Calculated properties

Q: What does harmonic transition-state theory on optB88-vdW//rev-vdW-DF2 give for Ir(acac)3* → Ir(CH3C(O)CC(CH3)O)(acac)2* + H* on NH-modified Ir(111) (NH coverage 3.7 nm⁻²) (1.61 nm² cell, acac: acetylacetonate) (remark: the same calculation in rev-vdW-DF2 missed its lab check on clean surfaces' barriers; the layer has a lower arrangement that the search missed; the layer rearranges into a higher form than its reference, and a lower one may exist; the search may have missed a lower arrangement of the layer; may be too fast, as any rise to the separated fragments isn't counted)?
A: The lg(k_fwd/s⁻¹) at 200 °C is 6.8, the lg(k_fwd/s⁻¹) at 300 °C is 7.9 and the lg(k_fwd/s⁻¹) at 400 °C is 8.7.